Simulation summary

formula & system & method & remark & displacement of Y from the lattice site [Å] \\
\hline
zinc-blende BP & Y_B defect, charge state +2, Y relaxed off-center & r2SCAN & rough, as its electronic state depends on the k-points; its structure depends on the supercell's size & 0.74 \\